Q: What does r2SCAN+rVV10 give for the band of the bend of OH bonded to Si (mixed with the motion of the slab's own bonds; Si-O stretch of OH bonded to Si; the 2nd highest in wavenumber of 3 such; one mode per cell) at the reacting site before the step O-H* + Si(nPr)(OMe)3 → O-Si(OMe)3* + C3H8 on a-SiO2 surface at a coverage of 4.1 OH/nm² (cell area 1.5 nm²) (remark: not checked against measurements; one small patch, and a learned potential made the glass; less sure, as it couples to atoms that were held)?
A: The infrared band strength per cell for out-of-plane polarisation is 62 km/mol.

Q: What does r2SCAN molecular dynamics give for one impact of a neutral 15 eV Ar atom on chlorinated monoclinic HfO2(-111), with 2.3 terminal Cl and 6.9 bridging Cl per nm² (incident along the normal, aimed at a point 0.1 Å from the highest Hf atom, on a line that passes 0.10 Å from Hf at the top and 1.27 Å from O 1.5 Å below the top, slab at 0 K) (remark: not checked against measurements; one trajectory, not a mean)?
A: The reflected Ar kinetic energy is 5.09 eV, the fraction of incident energy retained by the reflected Ar is 33.9 %, the exit angle of the scattered Ar from the surface normal is 15 ° and the scattering angle of reflected Ar relative to the incident direction is 165 °.